* h-BN, V_B: DFT-HSE06 transition level above valence band (+1/0) 1.55 eV, transition level below conduction band (+1/0) 3.96 eV, transition level above valence band (0/-1) 1.59 eV, transition level below conduction band (0/-1) 3.93 eV, transition level above valence band (-1/-2) 4.08 eV, transition level below conduction band (-1/-2) 1.44 eV
* In1 Mg1 S4 Y1 (Imma, #74), In_Y: r2SCAN with HSE06 band edges transition level above valence band (+1/0) 0.09 eV, transition level below conduction band (+1/0) 1.63 eV
* Ag2 Si1 Te4 Zn1 (I-4, #82), V_Ag, position 2a, x/a = 0, y/b = 0, z/c = 0: r2SCAN+rVV10 with HSE06 band edges transition level above valence band (0/-1) 0.04 eV, transition level below conduction band (0/-1) 1.51 eV
* Ba1 F7 P1 (P-1, #2), H_i: DFT-HSE06 transition level above valence band (+1/-1) 5.66 eV, transition level below conduction band (+1/-1) 3.02 eV
* melilite-type Sr2ZnSi2O7, F_O, on the 4e position, fractional coordinates 0.36, 0.86, 0.74: DFT-HSE06 transition level above valence band (+1/-1) 4.99 eV, transition level below conduction band (+1/-1) 0.82 eV
* beta-Si3N4 (P63/m, #176), Al_Si–O_i: PBE0 transition level above valence band (+1/0) 0.43 eV, transition level above valence band (0/-1) 1.08 eV
* HfO2 (Pca21), Mg on Hf's site next to Ta on Hf's site: DFT-HSE06 (remark: some electrons of Mg_Hf–Ta_Hf(-6) may be the host's own; Mg_Hf–Ta_Hf(-6) may not be converged; some electrons of Mg_Hf–Ta_Hf(-7) may be the host's own; Mg_Hf–Ta_Hf(-7) may not be converged) transition level above valence band (-6/-7) 6.05 eV, transition level below conduction band (-6/-7) 0.03 eV
* Cd2 Se1 Te2 Zn1 (Cmc21, #36), Sm_Cd: DFT-HSE06 (remark: 4f levels left out) transition level above valence band (+1/0) 1.73 eV, transition level below conduction band (+1/0) 0.01 eV
* MgCN2 (R-3m), N vacancy: DD-RSH-CAM transition level above valence band (+1/0) 5.09 eV, transition level below conduction band (+1/0) 1.65 eV
* Ag1 Ga1 Se4 Zn2 (I-42m, #121), V_Se: DFT-HSE06 transition level above valence band (+2/0) 0.87 eV, transition level below conduction band (+2/0) 0.96 eV
* B1 O3 Sm1 (P-1, #2), V_O, Wyck. 2i, x/a = 0.03, y/b = 0.03, z/c = 0.77: DFT-HSE06 (remark: further charges may be stable; 4f levels left out) transition level above valence band (+2/0) 4.15 eV, transition level below conduction band (+2/0) 2.82 eV, transition level above valence band (0/-1) 5.79 eV, transition level below conduction band (0/-1) 1.18 eV, transition level above valence band (-1/-2) 5.86 eV, transition level below conduction band (-1/-2) 1.10 eV
* alpha-quartz SiO2, P_Si–V_O: DFT-r2SCAN (remark: P_Si–v_O(+3) may not be converged; the host may rearrange around P_Si–v_O(+2)) transition level above valence band (+3/+2) 0.01 eV